{"compound": "SrScS2", "space_group": "R-3m", "method": "r2SCAN meta-GGA", "bulk modulus K [GPa]": 76}
{"compound": "OsTeSe", "space_group": "P213", "method": "r2SCAN+rVV10", "bulk modulus K [GPa]": 157}
{"compound": "GaSbO4", "space_group": "P-421m", "method": "r2SCAN+rVV10", "bulk modulus K [GPa]": 220}
{"compound": "Sm2YAu3Sb4", "space_group": "I-42d", "method": "r2SCAN meta-GGA", "bulk modulus K [GPa]": 85}
{"compound": "DyErHoO6Y", "space_group": "Ibca, no. 73", "method": "r2SCAN meta-GGA", "bulk modulus K [GPa]": 156}
{"compound": "Mg4MnRh6P6", "space_group": "Im-3m", "method": "DFT (PBEsol)", "bulk modulus K [GPa]": 158}
{"compound": "ZnSc5Nb6O24", "space_group": "P1", "method": "r2SCAN meta-GGA", "bulk modulus K [GPa]": 172}
{"compound": "GaGeNb", "space_group": "Fdd2, no. 43", "method": "r2SCAN meta-GGA", "bulk modulus K [GPa]": 148}
{"compound": "C2SnTa2Zr", "space_group": "P-6m2, no. 187", "method": "r2SCAN meta-GGA", "bulk modulus K [GPa]": 151}
{"compound": "AgGa2Zr7", "space_group": "P4/mmm, no. 123", "method": "DFT (PBEsol)", "bulk modulus K [GPa]": 110}
{"compound": "V2O5·3H2O", "space_group": "P1, no. 1", "method": "r2SCAN+rVV10", "bulk modulus K [GPa]": 45}
{"compound": "ZnBePN3", "space_group": "Cc", "method": "r2SCAN meta-GGA", "bulk modulus K [GPa]": 213}
{"compound": "O6ScTi2V", "space_group": "R3, no. 146", "method": "r2SCAN meta-GGA", "bulk modulus K [GPa]": 202}
{"compound": "Zr2TiAl3", "space_group": "R-3m", "method": "r2SCAN meta-GGA", "bulk modulus K [GPa]": 117}
{"compound": "O2Pb3Y2", "space_group": "I4/mmm, no. 139", "method": "r2SCAN meta-GGA", "bulk modulus K [GPa]": 68}
{"compound": "Ni2BiTe", "space_group": "P-6m2", "method": "r2SCAN meta-GGA", "bulk modulus K [GPa]": 105}
{"compound": "Rb3S12Sc8", "space_group": "P2/m, no. 10", "method": "r2SCAN+rVV10", "bulk modulus K [GPa]": 53}
{"compound": "Ga5O12Tl3", "space_group": "P2_1, no. 4", "method": "r2SCAN meta-GGA", "bulk modulus K [GPa]": 105}
{"compound": "RhSn2Y3", "space_group": "Pnma, no. 62", "method": "r2SCAN meta-GGA", "bulk modulus K [GPa]": 72}
{"compound": "N38Zr37", "space_group": "R-3, no. 148", "method": "r2SCAN meta-GGA", "bulk modulus K [GPa]": 257}
{"compound": "Rh2Ge3Te3", "space_group": "R-3", "method": "r2SCAN+rVV10", "bulk modulus K [GPa]": 100}
{"compound": "MnFe3Co4", "space_group": "Im-3m", "method": "r2SCAN meta-GGA", "bulk modulus K [GPa]": 203}
{"compound": "N7Ti9", "space_group": "C2/m, no. 12", "method": "r2SCAN meta-GGA", "bulk modulus K [GPa]": 243}
{"compound": "Ga3Ge2Ni3", "space_group": "R3m, no. 160", "method": "r2SCAN meta-GGA", "bulk modulus K [GPa]": 129}